First-principles data

With r2SCAN+D3(BJ)-ATM, we obtain for cubic SrTiO₃ (sheared by +3.38% between the [110] and [001] axes) a lowest Γ-point phonon frequency excluding acoustic modes (imaginary reported as negative) of -96.77 cm-1, an ε∞ (isotropic average) of 5.639 and a mean long-wavelength refractive index of 2.375. As measured, unstrained SrTiO3 (Pm-3m) has an electronic permittivity of 6.2 (from n squared). As measured, unstrained SrTiO3 (cubic, Pm-3m) has a refractive index of 2.409 (at 589 nm, synthetic).
Calculations on Cd5SSeTe3 [R3m] (+1.6% uniaxial strain along [0001]) with DFT-r2SCAN yield a lowest Γ-point phonon frequency excluding acoustic modes (imaginary reported as negative) of 21.45 cm-1.
With DFT-HSE06, we obtain for MgLuCu₃Ag [R3m] a lowest Γ-point phonon frequency excluding acoustic modes (imaginary reported as negative) of 83.31 cm-1.
Calculations on Ti₂MoPd [P4/mmm] with DFT-PBEsol yield a lowest Γ-point phonon frequency excluding acoustic modes (imaginary reported as negative) of 130.4 cm-1, a phonon contribution to the basal-plane electrical resistivity at 300 K of 19.44 uOhm cm, a ρc (phonon-limited, 300 K) of 26.97 uOhm cm, a total EPC strength λ of 0.435 and an electronic MFP λe (T = 300 K) of 6.909 nm.